{"compound": "third intermediate in the aqueous cleavage of the Si-O bond of SiF3-OAl(OH)2(H2O) (a cluster model of a silicate of Al) by water (helped by H3PO4)", "system": "3 further explicit waters, etchant at 1 mol/L, associative path; at this point: adduct", "method": "ωB97M-V/SMD//B3LYP-D4", "Si-O Wiberg bond order (bond to the leaving group)": 0.45, "IAO-derived charge of the silicon center [e]": 1.94, "leaving-oxygen IAO charge [e]": -0.86}
{"compound": "first transition state in the aqueous cleavage of the Si-O bond of Si(OSiH3)2(O⁻)-OSiH3 (a cluster model of SiO2 in an alkali) by HF", "system": "3 further explicit waters, etchant at 1 mol/L, associative path; at this point: Si-F forms", "method": "ωB97M-V/SMD//B3LYP-D4", "Si-O Wiberg bond order (bond to the leaving group)": 0.70, "IAO-derived charge of the silicon center [e]": 1.90, "leaving-oxygen IAO charge [e]": -1.01, "WBI(Si–F, forming)": 0.18}